Calculated properties

According to PBEsol on HSE06 geometries, a lanthanum-for-hafnium substitution in ordered Hf0.5Zr0.5O2 (#7) (polar orthorhombic phase, Hf and Zr in alternate (001) planes, charge +1, spin 1, about C1 symmetry) (remark: a lower, rearranged state exists; the defect's images may have set the spin's place) has a total net spin on hafnium atoms of -0.03 electrons, a total net spin on lanthanum atoms of 0.05 electrons, a total net spin on oxygen atoms of 2.00 electrons and a total net spin on zirconium atoms of -0.01 electrons. At the r²SCAN on HSE06 geometries level, a lanthanum–vacancy defect pair (La_Hf–V_O) in monoclinic hafnium dioxide (#14) (q = -2, S = 1/2, 3-fold coordinated O site with a mean Hf–O distance of 2.08 Å, approximate C1 symmetry) shows a total net spin on hafnium atoms of 0.61 electrons, a total net spin on lanthanum atoms of 0.02 electrons and a total net spin on oxygen atoms of 0.36 electrons.